DFT results

[PET-OMat-S (machine-learned potential)] CoRh (P4/nmm, tetragonal), 2/2 superlattice: volume = 12.6 Å³ per atom
[rVV10] Ge2S5SbSc, two-dimensional structure, two monolayers stacked with a 180° twist, sulfur above sulfur: adhesion energy between the two layers = 0.246 J m-2
[PET-MAD-S 1.6+D3(BJ) (machine-learned potential)] 3R-MoSSe (R3m): formation energy from the elements = -0.91 eV per atom
[r2SCAN] CPV2 MAX phase (P63/mmc, hexagonal): volume = 11.0 Å³ per atom
[PBE] lithium tetraselenophosphate (Li3PSe4) (I-42m, tetragonal): formation energy from the elements = -0.77 eV per atom
[revTPSS] germanium carbide (GeC), two-dimensional structure: ionization potential = 4.86 eV
[PBEsol] Al2GeSiY (P-3m1, trigonal), 2/2 superlattice: volume = 20.0 Å³ per atom
[PBE] NaLiSb2Se4 (Pmm2), 1 + 1 superlattice: volume = 25.4 Å³ per atom
[PBEsol] In2Al2P2BiSb (Pm), 3 + 3 superlattice (remark: doubtful: it includes the strain energy of another functional's geometry): formation energy from the elements = -0.04 eV per atom
[WC] GaO3Sc (P63/mmc, hexagonal): m_e* = 0.36 m_e
[SevenNet-0 (machine-learned potential)] chromium nitride (CrN) (P63/mmc, hexagonal): formation energy from the elements = -0.56 eV per atom [measured: CrN (Fm-3m): formation enthalpy = -117.15 kJ/mol (single crystal, 298.15 K, equilibrium nitrogen pressures)]
[PBE] BaO6SnSrZr (Pmm2, orthorhombic), 2/2 superlattice: m_e* = 0.40 m_e
[LDA] AsPPd2Sr (I4mm, tetragonal): DOS within ~0.4 eV of E_F = 0.417 states/eV per atom
[PBE+D3(BJ)] SSeW, two-dimensional structure, 2L, θ = 180°, S atop W (remark: doubtful): ionization potential = 4.31 eV
[Stillinger-Weber (force field)] Cd2ZnHgSe2Te2 (Pc), 2 + 2 superlattice: polycrystalline shear modulus in the Voigt-Reuss-Hill approximation = 23.63 GPa, Young's modulus (Voigt–Reuss–Hill average) = 61.56 GPa, Poisson's ratio (Voigt–Reuss–Hill average) = 0.303, polycrystalline longitudinal elastic wave velocity v_l = 3.612 km/s, S-wave velocity of the polycrystalline material = 1.921 km/s, θ_D^el = 207.3 K
[LDA] tungsten dioxide (WO2), two-dimensional structure, 2L, θ = 180°, O atop W: ionization potential = 6.53 eV